Simulation summary

PBEsol+SOC predicts that Pb2Fe2OS2F2 (I4/mmm) (-3% biaxial strain in the (001) plane) has a magnetic moment of 0.81 μB/atom. LAK predicts that CdPbGeO4 (Pmc21) (+0.8% biaxial strain in the (100) plane) has a D(E) averaged from about 0.4 eV below to about 0.4 eV above EF of 0.101 states/eV per atom.